First-principles data

Q: What does DFT-PBEsol give for In₄AgCo₂Ti₄ (P2/m) (under biaxial strain of +2.4% in the (001) plane) (remark: doubtful: the average over energy may be far from the value at the Fermi level itself, and can even change the other way)?
A: The density of states N(E) averaged over approximately E_F ± 0.4 eV is 0.719 states/eV per atom.